Computed values

formula, space group, system, functional, mean distance from N to 2 C neighbours (for the defect's N) [Å]
C, Fd-3m, "Al on C's site next to N on C's site, charge -1, Cs symmetry", HSE06 at r²SCAN's lattice, 1.410